An O atom (bonded to 3 Ga; 2.60 Å from the defect) at interstitial H (charge -1; as a hydroxyl; nearest metals Ga at 2.4 Å, Ga at 2.5 Å, Zn at 2.5 Å, Ga at 2.8 Å and In at 2.8 Å) in non-crystalline InGaZnO4 formed by cooling at 3 kelvin per picosecond was studied in DFT (r2SCAN) (remark: such values missed their lab check; a learned potential made the glass; the structure isn't a minimum in HSE06; metals trap two of the electrons, and in HSE06 such forms are almost never as stable as charge +1; includes a lasting rearrangement of the glass), where its nuclear quadrupole coupling constant C_Q of ¹⁷O equals 4.42 MHz and its EFG asymmetry parameter η equals 0.44.